Relaxed structures from a DFT study of an ordered monolayer of the phosphonic acid C8H19O3P (R-PO(OH)2 → RPO3H* + ½ H2, R = octyl) on bare θ-TaN(0001), ending in Ta

They can include metastable forms, forms that only their symmetry keeps from distorting, and reference structures, such as a clean host or a free molecule. Many lattices were held, and may come from another functional. Learned potentials proposed many of the starting structures, and made any amorphous part.

A slab (8 C, 18 H, 9 N, 3 O, 1 P and 12 Ta atoms), relaxed in rev-vdW-DF2 with the first 9 atoms held:
51
Lattice="2.5375 4.395 0 -5.0749 0 0 0 0 42" pbc="T T F"
Ta 0 0 1
Ta -2.538 1.465 1
Ta 0 2.93 1
N -1.692 0 2.44
N 0.846 1.465 2.44
N -1.692 2.93 2.44
Ta 0 0 3.88
Ta -2.538 1.465 3.88
Ta 0 2.93 3.88
N -1.69 0.001 5.328
N -4.229 1.464 5.328
N -1.693 2.931 5.328
Ta 0 0 6.786
Ta -2.538 1.466 6.783
Ta 0 2.93 6.776
N -1.692 0.004 8.207
N -4.228 1.461 8.209
N -1.694 2.933 8.209
Ta 0.003 0.004 9.736
Ta -2.532 1.455 9.715
Ta -0.001 2.93 9.654
O -4.902 0.092 11.909
O -2.529 1.245 11.878
O -0.212 3.049 11.998
H -0.863 2.294 12.112
P -3.441 0.111 12.361
H -3.446 2.325 14.13
C -3.345 0.159 14.164
H 0.26 4.382 14.391
H -1.37 3.701 14.584
C -3.801 1.495 14.769
H 0.169 1.552 14.76
H -2.164 1.599 16.17
C -3.27 1.679 16.193
H 1.731 3.841 16.174
H -3.615 0.844 16.834
C 1.419 3.009 16.836
H 0.316 3.081 16.91
H -1.931 3.144 18.133
H -0.588 0.977 18.203
C -3.034 3.209 18.219
C -0.873 0.142 18.874
H -3.332 2.374 18.881
H -1.975 0.202 18.974
H -4.203 0.304 20.14
C -0.229 0.353 20.245
H -0.344 2.533 20.257
C -0.627 1.677 20.893
H 2.032 3.91 20.91
H -1.718 1.73 21.046
H -0.146 1.813 21.874

A slab (8 C, 18 H, 9 N, 3 O, 1 P and 12 Ta atoms), relaxed in rev-vdW-DF2 with the first 9 atoms held:
51
Lattice="2.5375 4.395 0 -5.0749 0 0 0 0 42" pbc="T T F"
Ta 0 0 1
Ta -2.538 1.465 1
Ta 0 2.93 1
N -1.692 0 2.44
N 0.846 1.465 2.44
N -1.692 2.93 2.44
Ta 0 0 3.88
Ta -2.538 1.465 3.88
Ta 0 2.93 3.88
N -1.693 0 5.328
N 0.846 1.467 5.328
N -1.691 2.929 5.327
Ta 0 0 6.776
Ta -2.538 1.466 6.784
Ta 0 2.93 6.785
N -1.694 0.004 8.208
N 0.846 1.467 8.209
N -1.689 2.926 8.208
Ta -0.001 0 9.654
Ta -2.531 1.453 9.719
Ta -0.005 2.93 9.734
O -2.341 1.356 11.922
O -0.154 2.823 11.876
O 0.001 0.234 11.985
H -4.094 0.405 12.103
P -0.892 1.574 12.364
C -0.788 1.593 14.17
H -0.864 3.751 14.234
H 0.282 1.435 14.4
H -1.334 0.716 14.563
C -1.26 2.9 14.818
H -2.363 2.972 14.763
H -3.366 0.79 16.303
H 0.326 2.93 16.278
C -0.779 3.024 16.265
H -1.16 2.174 16.864
C -1.172 4.34 16.934
H -4.814 0.027 16.973
H -2.027 0.028 18.29
C -3.132 0.105 18.34
H -3.2 2.268 18.371
C -3.513 1.422 19.014
H -0.924 3.653 18.973
H 0.458 1.493 19.085
H -1.8 1.526 20.327
C -2.902 1.591 20.406
H 2.099 3.771 20.473
H -3.209 0.742 21.043
C -3.293 2.905 21.078
H 0.689 2.976 21.205
H -2.833 3.004 22.074

A slab (8 C, 18 H, 9 N, 3 O, 1 P and 12 Ta atoms), relaxed in rev-vdW-DF2 with the first 9 atoms held:
51
Lattice="2.5375 4.395 0 -5.0749 0 0 0 0 42" pbc="T T F"
Ta 0 0 1
Ta -2.538 1.465 1
Ta 0 2.93 1
N -1.692 0 2.44
N 0.846 1.465 2.44
N -1.692 2.93 2.44
Ta 0 0 3.88
Ta -2.538 1.465 3.88
Ta 0 2.93 3.88
N -1.691 0.002 5.328
N -4.228 1.464 5.328
N -1.693 2.93 5.327
Ta 0.001 0 6.784
Ta -2.537 1.465 6.786
Ta 0 2.93 6.776
N -1.688 0.001 8.207
N -4.227 1.464 8.209
N -1.696 2.931 8.209
Ta -0.013 0.002 9.718
Ta -2.535 1.47 9.733
Ta 0.001 2.93 9.654
O -2.547 1.663 11.878
O 2.333 4.286 11.916
O 0.204 2.805 11.983
H -0.143 1.872 12.107
P -3.263 2.921 12.372
H -3.429 0.701 14.146
C -3.296 2.872 14.188
H 0.769 3.201 14.488
H -2.593 3.635 14.564
H -1.89 1.317 14.736
C -2.982 1.489 14.78
C -3.487 1.346 16.217
H 0.484 1.454 16.218
H -0.891 3.576 16.212
H -3.105 2.181 16.838
C -3.112 0.016 16.869
H 0.528 4.335 16.942
H -2.298 4.28 18.168
H -1.096 2.056 18.254
C -1.195 4.219 18.253
H -3.437 0.665 18.909
C -0.812 2.898 18.918
H 0.29 2.842 19.015
H -2.554 2.751 20.19
H -1.354 0.516 20.312
C -1.453 2.696 20.291
C -1.062 1.371 20.943
H -1.169 3.534 20.953
H 0.029 1.311 21.092
H -1.541 1.243 21.926

A slab (16 C, 36 H, 21 N, 6 O, 2 P and 28 Ta atoms), relaxed in rev-vdW-DF2 with the first 21 atoms held:
109
Lattice="-10.1499 2.93 0 -2.5375 -4.395 0 0 0 42" pbc="T T F"
Ta -5.075 -2.93 1
Ta -7.612 -1.465 1
Ta -2.538 -1.465 1
Ta -10.15 0 1
Ta -5.075 0 1
Ta 0 0 1
Ta -7.612 1.465 1
N -6.767 -2.93 2.44
N -1.692 -2.93 2.44
N -9.304 -1.465 2.44
N -4.229 -1.465 2.44
N -6.767 0 2.44
N -1.692 0 2.44
N -9.304 1.465 2.44
Ta -5.075 -2.93 3.88
Ta -7.612 -1.465 3.88
Ta -2.538 -1.465 3.88
Ta -10.15 0 3.88
Ta -5.075 0 3.88
Ta 0 0 3.88
Ta -7.612 1.465 3.88
N -6.766 -2.933 5.328
N -1.695 -2.928 5.325
N -9.303 -1.468 5.325
N -4.23 -1.466 5.33
N -6.766 0 5.329
N -1.694 -0.001 5.329
N -9.301 1.468 5.325
Ta -2.54 -4.391 6.778
Ta -5.076 -2.932 6.789
Ta -7.61 -1.468 6.778
Ta -2.544 -1.464 6.788
Ta -10.149 0.002 6.771
Ta -5.075 -0.003 6.79
Ta -7.609 1.465 6.785
N -6.772 -2.939 8.212
N -1.699 -2.927 8.196
N -9.296 -1.47 8.195
N -4.232 -1.474 8.225
N -6.766 0.004 8.218
N -1.693 -0.005 8.218
N -9.3 1.483 8.196
Ta -10.142 0.028 9.605
Ta -5.088 -2.951 9.714
Ta -2.504 -1.499 9.733
Ta -7.621 -1.448 9.669
Ta -5.079 -0.012 9.727
Ta -10.147 2.924 9.685
Ta -7.62 1.496 9.756
O -5.003 -2.821 11.909
O -7.51 -1.726 11.93
O -2.632 -1.668 11.931
O -5.191 0.102 11.909
O -7.335 1.601 11.872
O -2.843 -4.226 12.069
H -6.529 -1.941 12.06
H -0.957 -0.593 12.092
P -3.55 -2.788 12.42
P -5.912 1.374 12.362
H -8.782 -0.673 13.779
C -5.941 1.6 14.15
C -3.533 -2.767 14.228
H -10.224 -1.518 14.336
H -3.637 -0.61 14.296
H -2.474 -2.916 14.511
H -7.433 -2.824 14.503
C -9.133 -1.441 14.493
H -4.09 -3.652 14.59
H -6.472 0.755 14.621
H -5.165 -1.407 14.664
C -4.075 -1.47 14.838
H -9 1.133 15.436
C -8.825 -0.969 15.913
H -7.726 -0.957 16.062
H -10.482 0.418 16.08
C -9.379 0.426 16.201
C -3.772 -1.342 16.335
H -3.829 0.813 16.31
H -2.679 -1.432 16.49
H -9.22 -1.69 16.654
H -5.357 0.063 16.781
H -4.229 -2.186 16.888
C -4.259 -0.012 16.912
H -11.679 -1.343 17.141
C -9.025 0.938 17.596
H -0.5 -0.569 17.748
H -7.923 0.928 17.718
C -9.55 2.343 17.888
H -6.538 -2.008 18.196
H -9.414 0.234 18.357
C -3.913 0.233 18.38
H -2.816 0.169 18.518
H -8.047 -2.745 18.741
C -6.946 -2.796 18.861
H -1.708 -2.355 18.863
H -4.348 -0.566 19.011
C -11.75 -1.561 19.296
H -10.653 -1.589 19.435
H -3.221 -3.044 19.486
C -2.123 -3.083 19.579
H -9.629 2.125 20.036
H -6.698 -0.294 20.079
C -6.585 -2.462 20.308
H -5.486 -2.505 20.429
H -1.86 -2.745 20.594
C -7.099 -1.086 20.734
H -8.199 -1.039 20.671
H -4.458 1.156 20.978
H -6.812 -0.845 21.769

A slab (16 C, 36 H, 21 N, 6 O, 2 P and 28 Ta atoms), relaxed in rev-vdW-DF2 with the first 21 atoms held:
109
Lattice="-5.0749 5.86 0 -7.6124 -1.465 0 0 0 42" pbc="T T F"
Ta -5.075 0 1
Ta 0 0 1
Ta -7.612 1.465 1
Ta -2.538 1.465 1
Ta -10.15 2.93 1
Ta -5.075 2.93 1
Ta -7.612 4.395 1
N -6.767 0 2.44
N -1.692 0 2.44
N -9.304 1.465 2.44
N -4.229 1.465 2.44
N -6.767 2.93 2.44
N -9.304 4.395 2.44
N -4.229 4.395 2.44
Ta -5.075 0 3.88
Ta 0 0 3.88
Ta -7.612 1.465 3.88
Ta -2.538 1.465 3.88
Ta -10.15 2.93 3.88
Ta -5.075 2.93 3.88
Ta -7.612 4.395 3.88
N -6.77 0.001 5.33
N -1.69 0.005 5.327
N -9.303 1.464 5.334
N -4.225 1.465 5.327
N -6.766 2.924 5.326
N -9.308 4.392 5.323
N -4.229 4.396 5.329
Ta -7.612 -1.463 6.787
Ta -5.078 0.001 6.769
Ta -7.614 1.462 6.797
Ta -2.533 1.468 6.794
Ta -10.152 2.926 6.788
Ta -5.072 2.928 6.777
Ta -7.612 4.393 6.766
N -6.77 0.001 8.219
N -1.691 0.008 8.205
N -9.303 1.468 8.242
N -4.222 1.463 8.203
N -6.759 2.92 8.197
N -9.312 4.393 8.186
N -4.232 4.396 8.215
Ta -5.047 -0.007 9.64
Ta -7.606 4.392 9.594
Ta -10.124 2.945 9.73
Ta -5.089 2.952 9.674
Ta -5.111 5.833 9.725
Ta -2.577 1.434 9.767
Ta -7.58 1.481 9.774
O -7.492 -1.391 11.933
O -5.236 -0.109 11.871
O -7.399 1.209 11.919
O -2.744 1.665 11.907
O -10.181 2.8 11.912
H -9.854 4.851 11.857
O -4.877 3.084 11.976
H -5.216 4.028 12.037
P -6.795 -0.107 12.396
P -3.286 3 12.397
H -4.37 0.06 14.093
H -9.997 4.257 14.132
C -6.525 -0.132 14.199
C -3.401 2.995 14.203
H -4.198 2.274 14.462
H -3.765 3.993 14.509
H -7.294 -0.782 14.648
C -5.109 -0.606 14.571
H -6.702 0.891 14.571
H -1.79 1.625 14.563
H -8.908 1.856 14.577
C -9.707 1.165 14.905
H -2.689 -0.384 15.787
H -8.273 3.788 15.801
C -4.812 -0.663 16.069
C -8.437 4.762 16.303
C -9.814 1.178 16.433
H -4.989 0.33 16.531
H -10.581 4.498 16.577
H -8.242 -0.266 16.734
H -7.692 1.409 16.744
H -3.023 1.97 16.751
H -10.098 2.19 16.78
C -8.506 0.746 17.096
H -6.443 3.208 17.392
H -5.898 4.887 17.398
C -8.018 4.644 17.767
C -6.568 4.175 17.919
H -3.074 -0.24 18.274
H -8.691 3.939 18.291
C -8.501 0.733 18.624
H -6.917 -0.73 18.77
H -6.355 0.941 18.775
H -1.687 1.529 18.998
H -8.74 1.741 19.013
H -4.534 2.552 18.98
H -3.967 4.236 18.985
C -7.147 0.276 19.172
C -6.106 4.018 19.368
C -4.66 3.531 19.475
H -6.776 3.311 19.89
H -6.214 4.984 19.894
H -4.34 3.421 20.523
C -7.047 0.238 20.696
H -4.879 0.45 20.803
H -10.518 4.623 20.807
H -7.828 -0.434 21.1
H -7.269 1.241 21.104
C -5.67 -0.222 21.176
H -5.604 -0.242 22.274

A slab (16 C, 36 H, 21 N, 6 O, 2 P and 28 Ta atoms), relaxed in rev-vdW-DF2 with the first 21 atoms held:
109
Lattice="-10.1499 2.93 0 -2.5375 -4.395 0 0 0 42" pbc="T T F"
Ta -5.075 -2.93 1
Ta -7.612 -1.465 1
Ta -2.538 -1.465 1
Ta -10.15 0 1
Ta -5.075 0 1
Ta 0 0 1
Ta -7.612 1.465 1
N -6.767 -2.93 2.44
N -1.692 -2.93 2.44
N -9.304 -1.465 2.44
N -4.229 -1.465 2.44
N -6.767 0 2.44
N -1.692 0 2.44
N -9.304 1.465 2.44
Ta -5.075 -2.93 3.88
Ta -7.612 -1.465 3.88
Ta -2.538 -1.465 3.88
Ta -10.15 0 3.88
Ta -5.075 0 3.88
Ta 0 0 3.88
Ta -7.612 1.465 3.88
N -6.763 -2.932 5.32
N -1.692 -2.932 5.334
N -9.312 -1.463 5.33
N -4.226 -1.467 5.325
N -6.768 0.006 5.321
N -1.689 -0.004 5.329
N -9.307 1.464 5.334
Ta -5.07 -2.937 6.773
Ta -7.614 -1.46 6.762
Ta -2.535 -1.47 6.791
Ta -10.157 0.001 6.8
Ta -5.071 0 6.763
Ta -0.001 -0.002 6.798
Ta -7.618 1.47 6.789
N -6.754 -2.941 8.171
N -1.697 -2.934 8.237
N -9.318 -1.465 8.227
N -4.235 -1.464 8.207
N -6.753 0.023 8.18
N -1.704 -0.006 8.214
N -9.306 1.458 8.232
Ta -7.562 -1.465 9.562
Ta -5.106 -2.893 9.7
Ta -2.575 -1.459 9.74
Ta -5.088 0.009 9.657
Ta -0.057 -0.04 9.747
Ta -10.135 0.004 9.772
Ta -7.608 1.424 9.76
H -9.05 -1.514 10.66
O -12.623 -1.472 11.764
O -10.435 -0.188 11.822
O -5.081 -2.702 11.868
O -2.715 -1.514 11.861
O -7.896 1.607 11.868
O -4.853 -0.106 11.987
H -4.186 0.635 12.088
P -4.164 -1.567 12.348
P -11.152 -1.487 12.299
H -6.32 -2.24 13.996
C -4.252 -1.62 14.149
C -11.265 -1.42 14.094
H -10.623 1.929 14.067
H -11.588 -0.388 14.321
H -3.778 -2.572 14.452
H -10.249 -1.535 14.51
H -6.124 -0.553 14.455
C -5.714 -1.565 14.626
H -3.643 -0.798 14.569
H -9.272 0.945 14.636
C -9.71 1.958 14.691
H -7.875 -2.783 15.733
C -5.902 -1.98 16.085
H -1.805 -1.698 16.059
C -10.084 2.311 16.133
H -2.884 -3.986 16.151
H -5.403 -2.956 16.251
H -7.879 -1.125 16.349
C -7.379 -2.109 16.46
C -0.957 -1.568 16.759
H -5.399 -1.26 16.761
H -9.175 2.344 16.764
H -10.66 0.356 16.883
H -7.013 0.895 17.473
C -7.604 -2.646 17.873
H -3.359 -2.168 18.012
H -1.948 -0.069 17.957
H -4.539 0.78 17.978
H -9.605 -1.864 18.141
C -1.497 -1.07 18.101
C -6.541 1.559 18.224
H -7.135 -1.964 18.609
C -2.533 -1.999 18.732
H -0.658 -0.923 18.806
H -2.08 -2.994 18.909
H -8.748 0.164 19.222
C -6.763 0.981 19.622
H -6.243 0.007 19.697
H -5.013 -2.524 19.945
H -3.54 -0.458 19.862
C -3.111 -1.461 20.042
C -8.242 0.807 19.964
H -8.761 1.78 19.966
H -6.283 1.64 20.369
C -4.176 -2.373 20.647
H -2.291 -1.313 20.768
H -3.762 -3.367 20.882
H -8.382 0.351 20.956
H -4.59 -1.954 21.577

A slab (16 C, 36 H, 21 N, 6 O, 2 P and 28 Ta atoms), relaxed in rev-vdW-DF2 with the first 21 atoms held:
109
Lattice="-10.1499 2.93 0 -2.5375 -4.395 0 0 0 42" pbc="T T F"
Ta -5.075 -2.93 1
Ta -7.612 -1.465 1
Ta -2.538 -1.465 1
Ta -10.15 0 1
Ta -5.075 0 1
Ta 0 0 1
Ta -7.612 1.465 1
N -6.767 -2.93 2.44
N -1.692 -2.93 2.44
N -9.304 -1.465 2.44
N -4.229 -1.465 2.44
N -6.767 0 2.44
N -1.692 0 2.44
N -9.304 1.465 2.44
Ta -5.075 -2.93 3.88
Ta -7.612 -1.465 3.88
Ta -2.538 -1.465 3.88
Ta -10.15 0 3.88
Ta -5.075 0 3.88
Ta 0 0 3.88
Ta -7.612 1.465 3.88
N -6.768 -2.931 5.33
N -1.692 -2.931 5.329
N -9.301 -1.461 5.326
N -4.23 -1.465 5.33
N -6.764 -0.003 5.326
N -1.694 -0.001 5.328
N -9.308 1.464 5.324
Ta -5.078 -2.931 6.785
Ta -7.609 -1.466 6.786
Ta -2.542 -1.468 6.787
Ta -10.151 0.001 6.783
Ta -5.072 -0.003 6.79
Ta -0.002 -0.001 6.779
Ta -7.61 1.465 6.767
N -6.774 -2.926 8.22
N -1.694 -2.927 8.218
N -9.293 -1.461 8.201
N -4.237 -1.469 8.223
N -6.765 -0.004 8.203
N -1.702 -0.007 8.207
N -9.308 1.463 8.201
Ta -7.58 1.473 9.592
Ta -5.084 -2.945 9.705
Ta -2.545 -1.482 9.735
Ta -10.141 -0.02 9.722
Ta -10.157 2.913 9.679
Ta -7.626 -1.446 9.764
Ta -5.096 0.018 9.758
O -2.846 -4.052 11.787
O -5.127 -2.773 11.784
O -7.349 -1.502 11.841
O -2.247 -1.417 11.818
O -5.143 -0.205 11.795
P -10.8 1.394 11.847
O -10.58 -0.343 11.878
H -3.604 -3.447 12.036
H -11.505 -0.741 12.015
P -5.869 -1.488 12.299
H -8.214 2.09 13.127
C -10.268 1.497 13.609
H -8.378 0.443 13.732
H -3.757 -0.64 13.947
C -8.757 1.472 13.864
H -0.554 -0.5 14.003
C -5.741 -1.502 14.09
H -10.759 0.651 14.122
H -3.755 -2.365 14.297
H -6.246 -2.409 14.468
C -4.272 -1.417 14.541
H -6.313 -0.63 14.454
H -9.073 -1.494 14.828
C -8.455 2.005 15.269
H -11.515 -1.42 15.392
H -6.421 1.268 15.492
C -9.513 -2.173 15.583
H -2.201 -0.143 15.752
C -4.11 -1.109 16.03
H -8.901 1.331 16.027
H -2.079 -1.842 16.219
H -4.678 -0.19 16.275
C -2.645 -0.91 16.419
H -4.56 -1.915 16.642
H -7.419 -0.613 16.687
C -9.32 -1.605 16.99
H -9.895 -0.661 17.078
H -7.278 -2.275 17.272
C -7.869 -1.343 17.386
H -3.07 -3.906 17.511
H -9.777 -2.298 17.724
C -2.431 -0.487 17.872
H -10.54 1.738 18.034
H -3.001 0.442 18.07
C -0.958 -0.257 18.212
H -2.854 -1.252 18.551
H -5.812 0.187 18.57
C -7.73 -0.827 18.82
H -8.326 0.1 18.926
H -5.677 -1.48 19.168
C -6.282 -0.56 19.23
H -11.484 -0.291 19.282
H -8.185 -1.559 19.513
C -3.26 -4.184 19.649
H -3.823 -3.248 19.822
H -8.82 2.427 19.854
C -11.931 -1.033 19.966
H -1.147 -0.532 20.348
H -6.215 -0.185 20.264
H -11.784 -0.672 20.996

A slab (8 C, 18 H, 12 N, 3 O, 1 P and 16 Ta atoms), relaxed in rev-vdW-DF2 with the first 12 atoms held:
58
Lattice="-5.0749 2.93 0 -2.5375 -4.395 0 0 0 42" pbc="T T F"
Ta -2.538 -1.465 1
Ta -5.075 0 1
Ta 0 0 1
Ta -2.538 1.465 1
N -1.692 -2.93 2.44
N -4.229 -1.465 2.44
N -1.692 0 2.44
N -4.229 1.465 2.44
Ta -2.538 -1.465 3.88
Ta -5.075 0 3.88
Ta 0 0 3.88
Ta -2.538 1.465 3.88
N -4.231 -1.466 5.332
N -6.764 0.002 5.327
N -1.694 0.001 5.327
N -4.228 1.461 5.328
Ta -2.541 -1.462 6.78
Ta -5.072 -0.001 6.791
Ta -2.54 1.465 6.788
Ta -5.073 2.928 6.772
N -1.692 -2.92 8.196
N -4.231 -1.469 8.225
N -1.698 0.003 8.194
N -4.224 1.452 8.209
Ta -2.546 -4.386 9.602
Ta -2.522 -1.483 9.679
Ta -2.498 1.439 9.743
Ta -5.112 0.014 9.761
O -4.938 0.088 11.881
O -2.575 1.249 11.898
H -3.441 -2.042 12.169
O -2.787 -1.284 12.165
P -3.515 0.159 12.432
H -6.366 -1.826 13.717
H -5.349 1.784 14.145
C -3.63 0.461 14.205
C -4.28 1.843 14.42
H -2.605 0.439 14.615
H -4.205 -0.346 14.692
H -1.679 -2.873 15.258
H -3.227 -3.544 15.778
C -4.121 2.371 15.845
C -2.144 -3.54 16.011
H -5.582 -2.019 16.111
H -4.607 1.686 16.565
H -1.988 -0.88 16.83
H -3.554 -1.531 17.325
C -1.932 -2.964 17.411
C -2.474 -1.543 17.572
H -5.925 -0.04 17.646
H -2.407 -3.627 18.159
H -2.344 1.134 18.392
H -3.902 0.482 18.942
C -2.272 -0.969 18.975
C -2.814 0.453 19.121
H -1.193 -0.985 19.22
H -2.761 -1.632 19.712
H -2.63 0.858 20.128

A slab (8 C, 18 H, 12 N, 3 O, 1 P and 16 Ta atoms), relaxed in rev-vdW-DF2 with the first 12 atoms held:
58
Lattice="5.0749 2.93 0 -5.0749 2.93 0 0 0 42" pbc="T T F"
Ta 0 0 1
Ta -2.538 1.465 1
Ta 2.537 1.465 1
Ta 0 2.93 1
N 0.846 1.465 2.44
N -1.692 2.93 2.44
N 3.383 2.93 2.44
N 0.846 4.395 2.44
Ta 0 0 3.88
Ta -2.538 1.465 3.88
Ta 2.537 1.465 3.88
Ta 0 2.93 3.88
N 0.848 1.467 5.324
N -1.692 2.929 5.33
N 3.38 2.93 5.328
N 0.848 4.393 5.328
Ta 0 0 6.771
Ta -2.538 1.465 6.791
Ta -0.001 2.931 6.783
Ta -2.536 4.394 6.785
N 0.854 1.477 8.189
N -1.694 2.927 8.218
N 3.374 2.924 8.209
N 0.846 4.385 8.207
Ta 0.009 0.013 9.585
Ta -0.004 2.885 9.729
Ta -2.567 4.371 9.737
Ta 2.531 4.386 9.778
H -0.794 4.477 10.597
O 0.159 2.791 11.817
O 2.364 4.12 11.77
O 2.365 1.552 11.858
P 1.626 2.831 12.308
H 0.702 4.984 13.703
C 1.619 3.048 14.091
H 2.656 3.297 14.376
H -0.384 3.807 14.447
C 0.654 4.189 14.471
H 1.354 2.098 14.583
H -0.218 0.708 15.403
H -3.093 2.34 15.779
C 0.975 4.812 15.829
C 5.031 2.943 16.25
H 4.054 2.458 16.444
H 1.034 4.027 16.607
H -0.874 2.528 17.06
H 1.348 1.322 17.258
C 0.385 0.817 17.477
C -0.644 1.859 17.914
H -1.597 1.351 18.163
H -4.484 3.057 18.317
H -1.468 4.426 18.7
H 0.758 3.208 18.856
C -0.194 2.701 19.108
C -1.234 3.738 19.53
H -2.178 3.253 19.83
H 0.035 2.033 19.958
H -0.884 4.345 20.381

A slab (8 C, 18 H, 12 N, 3 O, 1 P and 16 Ta atoms), relaxed in rev-vdW-DF2 with the first 12 atoms held:
58
Lattice="-5.0749 2.93 0 -2.5375 -4.395 0 0 0 42" pbc="T T F"
Ta -2.538 -1.465 1
Ta -5.075 0 1
Ta 0 0 1
Ta -2.538 1.465 1
N -1.692 -2.93 2.44
N -4.229 -1.465 2.44
N -1.692 0 2.44
N -4.229 1.465 2.44
Ta -2.538 -1.465 3.88
Ta -5.075 0 3.88
Ta 0 0 3.88
Ta -2.538 1.465 3.88
N -1.691 -2.927 5.327
N -4.229 -1.467 5.332
N -1.696 -0.001 5.329
N -4.227 1.463 5.326
Ta -2.54 -1.463 6.791
Ta -5.071 -0.002 6.78
Ta -0.003 0.001 6.772
Ta -2.537 1.463 6.789
N -4.232 -1.469 8.226
N -6.757 0.004 8.196
N -1.705 -0.002 8.209
N -4.223 1.461 8.196
Ta -7.599 -1.466 9.601
Ta -5.096 0.003 9.682
Ta -2.579 1.486 9.744
Ta -2.506 -1.489 9.76
O -2.526 -1.295 11.864
O -2.704 1.325 11.92
O -4.801 -0.129 12.134
H -5.133 -1.074 12.155
P -3.19 -0.038 12.428
H -0.807 -0.124 13.652
C -2.921 -0.093 14.207
H -3.196 -1.11 14.535
C -1.434 0.198 14.504
H -3.833 -3.105 14.582
H -3.592 0.616 14.718
H -6.463 -1.578 15.278
H -0.932 -1.584 15.604
C -0.925 -0.49 15.771
C -7.13 -1.502 16.162
H -2.081 -3.358 16.424
H -1.619 -0.302 16.612
H -4.467 -1.835 16.853
H -3.944 1.03 17.052
C -3.993 2.102 17.325
C -5.138 -1.811 17.736
H -5.195 -0.75 18.047
H -4.672 2.162 18.198
H -2.438 -2.133 18.422
H -1.911 0.703 18.546
C -4.515 -2.636 18.864
C -3.132 -2.137 19.281
H -5.192 -2.625 19.738
H -3.182 -1.109 19.672
H -2.69 -2.773 20.064
